DFT results

- non-crystalline In-Ga oxide of metal composition In:Ga = 2:1, Ga atom (neighbours O at 1.81, 1.89 and 1.90 Å; H at 1.61 Å; nearest metal In at 3.02 Å; 1.61 Å from the defect) at an O vacancy holding one H (charge 0; as H on metal; the missing O was bonded to 2 In and 2 Ga; nearest metals In at 1.8 Å, Ga at 2.1 Å, In at 2.5 Å, Ga at 2.9 Å and In at 3.0 Å): LAK on r2SCAN geometries (remark: a learned potential made the glass; it may ionize in a larger cell; this form is never the stable one in HSE06) spin-up minus spin-down s-electron count in the atomic PAW sphere 0.017 electrons, p spin population ρp inside the atom's PAW sphere 0.028 electrons, nd↑ − nd↓ in the atom's PAW sphere 0.003 electrons
- germanium (100) surface (2×1) whose dimers each carry one hydrogen atom and one OH group, with all the groups on the same side of the row, surface Ge atom (bonded to H and 2 Ge, and to F of the adsorbate; 1.6 Å below the adsorbate-free surface's top heavy atom) beside reacted ClF3 (split into ClF (with no bond to the surface) and 2 × F (on Ge)), coverage 0.78 × 10¹⁴ cm⁻²: r2SCAN on r2SCAN+rVV10 geometries (remark: other products may be lower) Bader charge on Ge in the ground state 0.99 e, Bader atomic charge q(Ge) in the core-hole final state, hole charge counted 0.86 e